Calculated properties

Crystal & Symmetry & Case & Functional & Remark & Result \\
\hline
Ge₆SSe₂Te₃ & P1 & neutral Se-on-Ge antisite defect (SeGe) (next to 1 S, 4 Se and 1 Te), 24-atom supercell & DFT-HSE06 & - & calculated gap between filled and empty levels 0.000 eV \\
α-CuP₂O₄H₄ & - & substitutional Si on the P site (SiP), with 25% silicon & SCAN0 & - & calculated gap between filled and empty levels 2.283 eV; net spin moment of the cell 1 μB; largest spin moment on one atom 0.814 μB \\
TlSnCl₃ (thallium trichlorostannate) & P1̄ & substitutional Ga on the Sn site (GaSn), 1 of 6 replaced & DFT-HSE06 & - & calculated gap between filled and empty levels 1.378 eV; net spin moment of the cell 1 μB; largest spin moment on one atom 0.330 μB \\
ordered In₀.₈₇₅Al₀.₁₂₅As₀.₃₇₅Sb₀.₆₂₅ & P3m1 & neutral Al self-interstitial (Alᵢ), 48-atom supercell & r²SCAN+D4 & - & calculated gap between filled and empty levels 0.000 eV \\
In3Ga2N5 & I-4m2 & Cd substituting for In (site 2 of 2), 1 in 15 & OFR2 & - & calculated gap between filled and empty levels 0.000 eV \\
YH6Cu3O6Cl3 & P-3m1 & Se substituting for Cl (14-fold site), 1 in 6 & DFT-HSE06 & not the ground state & calculated gap between filled and empty levels 1.183 eV; net spin moment of the cell 6.998 μB; largest spin moment on one atom 0.753 μB \\
Cs2LiMnH6 & P-3 & - & DFT-HSE06 & - & calculated gap between filled and empty levels 2.812 eV; largest spin moment on one atom 2.145 μB \\
ordered ZnS₀.₅Se₀.₂₅Te₀.₂₅ & P3m1 & - & rev-vdW-DF2 & - & calculated gap between filled and empty levels 0.143 eV \\
Ga₆InP₄As₃ & Cm & neutral As-site vacancy (VAs) (site 3 of 3), 42-atom supercell & DFT-HSE06 & - & calculated gap between filled and empty levels 0.000 eV \\
ordered In₀.₆₂₅Ga₀.₃₇₅As & R3 & substitutional Cd on the Ga site (CdGa), 1 of 6 replaced & DFT-HSE06 & - & calculated gap between filled and empty levels 0.000 eV \\
LiRbTeCl₆ & P312 & neutral Li self-interstitial (Liᵢ), 27-atom supercell & DFT-HSE06 & - & calculated gap between filled and empty levels 0.000 eV; net spin moment of the cell 1 μB \\
ordered In₀.₈₇₅Ga₀.₁₂₅As₀.₇₅Sb₀.₂₅ & Pm & substitutional Pb on the In site (PbIn) (site 6 of 7), 1 of 14 replaced & DFT-HSE06 & - & calculated gap between filled and empty levels 0.000 eV \\